{"formula": "Cl adsorbed on free-standing single-layer SnO", "xc": "HSE06", "remark": "such sites, shapes and spins missed their lab check", "net spin magnetic moment (q = +1) [Bohr magnetons]": 0.0, "nearest-neighbor Cl–Sn distance in charge state +1 [Å]": 2.31, "Cl height above the top atomic layer in charge state +1 [Å]": 1.87, "q_Bader(Cl), charge state +1 [e]": -0.58, "net spin magnetic moment (q = 0) [Bohr magnetons]": 1, "nearest-neighbor Cl–Sn distance in charge state 0 [Å]": 2.54}